the (111) cubic Li2PtIn surface in F-43m, no. 216 (top layer a half layer of Li, then In and, on the other side, top layer a half layer of Li, then Li and Pt) was studied in r2SCAN, where its average surface energy equals 0.94 J m⁻² and its azimuthally averaged mean surface stress (tensile > 0) equals 1.0 N/m.
Within r2SCAN, the (001) tetragonal HfTiPd2Cu2In2 surface in P-4m2, no. 115 (top layer a half layer of PdCu, then TiIn and, on the other side, top layer a half layer of PdCu, then HfIn) is found to have an average surface energy of 1.87 J m⁻² and an azimuthally averaged mean surface stress (tensile > 0) of 2.0 N/m.
The (111) surface of B20 RuGe in P213 (ending in Ge over Ru and, on the other side, ending in 3 Ru over 3 Ge) was studied in r2SCAN, where its average surface energy equals 1.92 J m⁻² and its azimuthally averaged mean surface stress (tensile > 0) equals 0.7 N/m.
the (001) tetragonal La2Pd4GaSi3 surface in P-4m2, no. 115 (top layer a half layer of La, then Si and, on the other side, top layer a half layer of La, then Pd) was studied in r2SCAN, where its average surface energy equals 1.53 J m⁻² and its azimuthally averaged mean surface stress (tensile > 0) equals 0.7 N/m.
Within r2SCAN, the (0001) hexagonal ZrRhSn surface in P-62m, no. 189 (top layer Rh2Sn3, then Zr3Rh and, on the other side, top layer Zr3Rh, then Rh2Sn3) is found to have an average surface energy of 1.83 J m⁻² and an azimuthally averaged mean surface stress (tensile > 0) of 0.6 N/m.
Within r2SCAN, the (001) surface of Fe6Ga5 in C2/m (ending in Fe over Ga and, on the other side, ending in 2 Ga over 2 Fe) is found to have an average surface energy of 1.62 J m⁻² and an azimuthally averaged mean surface stress (tensile > 0) of 1.2 N/m.
Within r2SCAN, the (10-1) monoclinic PdPtZn surface in Pm, no. 6 (top layer Pd, then Zn and Pt and, on the other side, top layer Zn, then Pd) is found to have an average surface energy of 1.64 J m⁻² and an azimuthally averaged mean surface stress (tensile > 0) of 1.5 N/m.
Within r2SCAN, the (101) tetragonal Mn7ZnN2 surface in P4/mmm, no. 123 (top layer MnZn, then Mn2N and, on the other side, top layer Mn2N, then 2 Mn) is found to have an average surface energy of 1.73 J m⁻² and an azimuthally averaged mean surface stress (tensile > 0) of 1.1 N/m.
The (100) surface of TiAuGa2 in P4/mmm (ending in TiGa over AuGa and, on the other side, ending in AuGa over TiGa) was studied in r2SCAN, where its average surface energy equals 1.45 J m⁻² and its azimuthally averaged mean surface stress (tensile > 0) equals 2.5 N/m.
the (101) tetragonal TmCr4Al8 surface in I4/mmm, no. 139 (top layer a half layer of Al, then Al and Cr2Al2 and, on the other side, top layer a half layer of Al, then TmCr2Al2) was studied in r2SCAN, where its average surface energy equals 1.65 J m⁻² and its azimuthally averaged mean surface stress (tensile > 0) equals 0.2 N/m.
the (10-10) hexagonal ScAl3 surface in P6_3/mmc, no. 194 (top layer a half layer of Al, then Sc and, on the other side, top layer a half layer of Al, then Sc2Al2) was studied in r2SCAN, where its average surface energy equals 1.46 J m⁻² and its azimuthally averaged mean surface stress (tensile > 0) equals 1.3 N/m.
Within r2SCAN, the (211) filled skutterudite LaRu4As12 surface in Im-3, no. 204 (top layer As, then LaRu (out of LaRu2) and As and, on the other side, top layer Ru (out of LaRu2), then As) is found to have an average surface energy of 1.42 J m⁻² and an azimuthally averaged mean surface stress (tensile > 0) of 0.1 N/m.
the (100) CsCl-type HoAu surface (top layer Ho, then Au and, on the other side, top layer Au, then Ho) was studied in r2SCAN, where its average surface energy equals 1.44 J m⁻² and its azimuthally averaged mean surface stress (tensile > 0) equals 0.4 N/m.
Within r2SCAN, the (01-12) surface of Ca2MnPt3 in R-3m (ending in half a plane of Ca over 2 Pt and, on the other side, ending in half a plane of Ca over MnPt) is found to have an average surface energy of 1.31 J m⁻² and an azimuthally averaged mean surface stress (tensile > 0) of 1.1 N/m.
Within r2SCAN, the (010) orthorhombic YGe2 surface in Cmcm, no. 63 (top layer Ge, then Ge and, on the other side, top layer Y, then Ge) is found to have an average surface energy of 1.38 J m⁻² and an azimuthally averaged mean surface stress (tensile > 0) of 0.1 N/m.
Within r2SCAN, the (111) B2 CaPd surface (top layer Pd, then Ca and, on the other side, top layer Ca, then Pd) is found to have an average surface energy of 0.97 J m⁻² and an azimuthally averaged mean surface stress (tensile > 0) of 1.3 N/m.
the (111) A15 Ti3Ir surface (top layer Ir, then 3 Ti and, on the other side, top layer 3 Ti, then Ir) was studied in r2SCAN, where its average surface energy equals 2.17 J m⁻² and its azimuthally averaged mean surface stress (tensile > 0) equals 1.8 N/m.
the (100) tetragonal NiPd2Zn3 surface in P4/mmm, no. 123 (top layer NiPd2, then 3 Zn and, on the other side, top layer 3 Zn, then NiPd2) was studied in r2SCAN, where its average surface energy equals 1.83 J m⁻² and its azimuthally averaged mean surface stress (tensile > 0) equals 1.0 N/m.
the (010) orthorhombic TbPt2Si surface in Pnma, no. 62 (top layer TbSi, then Pt and, on the other side, top layer Pt, then Pt) was studied in r2SCAN, where its average surface energy equals 1.84 J m⁻² and its azimuthally averaged mean surface stress (tensile > 0) equals 0.2 N/m.
Within r2SCAN, the (100) orthorhombic Mn5Co3 surface in Cmmm, no. 65 (top layer Mn3Co, then Mn2Co2 and, on the other side, top layer Mn2Co2, then Mn3Co) is found to have an average surface energy of 2.31 J m⁻² and an azimuthally averaged mean surface stress (tensile > 0) of -0.4 N/m.
Within r2SCAN, the (010) triclinic V9S8 surface in P1, no. 1 (top layer 2 S, then V) is found to have an average surface energy of 0.45 J m⁻² and an azimuthally averaged mean surface stress (tensile > 0) of 0.1 N/m.
Within r2SCAN, the (001) tetragonal Ni5InP surface in P4/mmm, no. 123 (top layer 2 Ni, then P and, on the other side, top layer NiIn, then 2 Ni) is found to have an average surface energy of 1.78 J m⁻² and an azimuthally averaged mean surface stress (tensile > 0) of 2.8 N/m.
Within r2SCAN, the (010) orthorhombic Y4Rh3Zn surface in Pmmm, no. 47 (top layer Y2Rh2, then Y2RhZn and, on the other side, top layer Y2RhZn, then Y2Rh2) is found to have an average surface energy of 1.25 J m⁻² and an azimuthally averaged mean surface stress (tensile > 0) of 1.5 N/m.
Within r2SCAN, the (101) tetragonal MgIr4ZnGa2 surface in P4/mmm, no. 123 (top layer MgZn, then 2 Ir and, on the other side, top layer 2 Ir, then 2 Ga) is found to have an average surface energy of 2.46 J m⁻² and an azimuthally averaged mean surface stress (tensile > 0) of 2.8 N/m.